According to r²SCAN+rVV10, Ti2Ni3Bi3 (P4/nmm, #129) has a ρ_calc of 9.28 g cm⁻³, a formation energy ΔEcp relative to the most competing phases of 103 meV per atom, a cohesive energy (E_coh) of 4.23 eV per atom and a density of states at the Fermi level of 0.56 per eV per atom.
According to r2SCAN meta-GGA, SiTe4 (P-4, #81) has a G of 9 GPa and a Young's modulus (Y) of 22 GPa.
According to r2SCAN meta-GGA, Y2MnNi2Si5 (Ibam, #72) has a total magnetic moment per atom of 0.00 μ_B/atom.
According to BEEF-vdW against the same mixture relaxed again, ScHf2N (P21/m, #11) (compare: mixture) has a ΔE vs. competing-phase mixture (BEEF-vdW) of 54 meV per atom.
According to r2SCAN meta-GGA, CoPb (P-3, #147) has a volume of 21.9 Å3/atom.
At the r²SCAN+rVV10 level, SnReCl6 (P-3) shows a volume of 27.6 Å3/atom.
According to r²SCAN+U, Ni2Fe2O5 (C2/m) has a ρ_calc of 5.57 g cm⁻³ and a formation energy ΔEcp relative to the most competing phases of 57 meV per atom.
According to r2SCAN meta-GGA, Sr3Al2S6 (Pbam, #55) has a ρ_calc of 3.10 g cm⁻³ and a cohesive energy (E_coh) of 4.69 eV per atom.